First-principles data

Crystal; Symmetry; Theory; Remark; Maximum zone-center phonon frequency (no LO-TO splitting) [cm-1]
ZrAuIn; F4̄3m; DFT (r2SCAN); without LO-TO splitting; 175